Computed values

EuNi2Ge2 (I4/mmm, no. 139) by DFT (r2SCAN) -> 4s-projected electron count per Ge site in the occupied bands 1.4, occupied Ge 4s band centre relative to EF -9.10 eV, 4p-projected electron count per Ge site in the occupied bands 3.0, occupied Ge 4p band centre relative to EF -3.25 eV
La2Ni4CuSb3 (P-4m2) by DFT (r2SCAN) -> interband ε2 averaged over 800–2500 nm 30
BaSrSn2Bi (Imm2) by r²SCAN+rVV10 -> density of states at the Fermi level with spin-orbit coupling 0.36 per eV per atom
Y3Ag2Ga3 (Cmcm, no. 63) by DFT (r2SCAN) -> DOS at EF 0.52 per eV per atom
Mg2GaCrN4 (Pmn21) by DFT (r2SCAN) -> effective mass of electrons 3.00 mₑ
BaY4Au5 (P4/mmm, no. 123) by DFT (r2SCAN) -> B0 78 GPa
Ra2Mn(OH)6 (P2_1/c, no. 14) by r²SCAN+U -> mean atoms-in-molecules (AIM) charge on Ra 1.67 e, mean atoms-in-molecules (AIM) charge on Mn 1.55 e, mean atoms-in-molecules (AIM) charge on O -1.35 e, mean atoms-in-molecules (AIM) charge on H 0.54 e
Sc3ZnGa (Cmcm) by DFT (r2SCAN) -> B0 76 GPa
Cs2SeF6 (P-3m1) by DFT (r2SCAN) -> formation enthalpy -2.40 eV atom⁻¹
MnAl3 (I4/mmm) by DFT (r2SCAN) -> formation enthalpy -0.20 eV atom⁻¹; vs measured: MnAl3 (phase not stated): formation enthalpy = -15.3 kcal/mol (298 K)
strontium hafnate (R-3, no. 148) by DFT (r2SCAN) -> E(VB) − E(VB−1) 0.05 eV
Ba2MnNbO6 (I4/mmm, no. 139) by hybrid DFT (HSE06) -> calculated direct band gap 2.82 eV
C13H18N4O3S (P-1, no. 2) by r²SCAN+rVV10 -> electron DOS mass mde 6.7 mₑ, effective DOS Nc (T = 300 K) 4.3e+20 cm^-3, splitting between the lowest and second-lowest conduction bands 0.00 eV, mh* 6.6 mₑ, valence-band density-of-states effective mass 6.0 mₑ, effective density of states in the valence band at 300 K 3.7e+20 cm^-3
Fe3Co4Al (P4/mmm, no. 123) by DFT (r2SCAN) -> mean atoms-in-molecules (AIM) charge on Fe 0.26 e, mean atoms-in-molecules (AIM) charge on Co -0.66 e, mean atoms-in-molecules (AIM) charge on Al 1.85 e
Pd2PtAu9 (P4/mmm, no. 123) by DFT (r2SCAN) -> average Bader volume per Pd atom 15.3 Å3, average Bader volume per Pt atom 17.3 Å3, average Bader volume per Au atom 17.2 Å3
SrPtBr6 (C2/c, no. 15) by r²SCAN+rVV10 -> electron DOS mass mde 2.2 mₑ, effective DOS Nc (T = 300 K) 8.4e+19 cm^-3, splitting between the lowest and second-lowest conduction bands 0.13 eV, mh* 3.6 mₑ, valence-band density-of-states effective mass 7.3 mₑ, effective density of states in the valence band at 300 K 5e+20 cm^-3
CaLaTe2 (P63/mmc) by r²SCAN+rVV10 -> formation enthalpy -1.84 eV atom⁻¹
Rh4Pt3Sn (C2/m, no. 12) by DFT (r2SCAN) -> 4d-projected electron count per Rh site in the occupied bands 8.3, occupied Rh 4d band centre relative to EF -2.61 eV, 5d-projected electron count per Pt site in the occupied bands 8.9, occupied Pt 5d band centre relative to EF -3.68 eV, 5s-projected electron count per Sn site in the occupied bands 1.3, occupied Sn 5s band centre relative to EF -8.88 eV
Ba(SeH)F (Amm2, no. 38) by hybrid DFT (HSE06) -> calculated direct band gap 3.78 eV, calculated fundamental gap including spin–orbit effects 3.75 eV
Ba2TaMoN5 (Cmc21) by r²SCAN shifted to the HSE06 gap -> na(589 nm) 2.93, refractive index along the b axis at 589 nm 2.78, refractive index for 589 nm light polarised parallel to the c-axis 2.53
Rb2TlMoBr6 (Pmmn) by r²SCAN+U+rVV10 -> formation enthalpy -1.32 eV atom⁻¹
magnesium molybdate (Cmcm, no. 63) by DFT (r2SCAN) -> E(VB) − E(VB−1) 0.32 eV
KPuTeCl2 (Cmcm, no. 63) by r²SCAN+rVV10 -> Pu 6d partial density of states at the Fermi level per eV per Pu atom 0.015, Pu 5f partial density of states at the Fermi level per eV per Pu atom 0.34, Te 5s partial density of states at the Fermi level per eV per Te atom 0.00, Te 5p partial density of states at the Fermi level per eV per Te atom 0.005, Cl 3p partial density of states at the Fermi level per eV per Cl atom 0.001
Ba2AlSiP (P2_1/m, no. 11) by r²SCAN+rVV10 -> NN Al–P separation 2.29 Å, NN Al–Si separation 2.52 Å, NN Ba–P separation 3.09 Å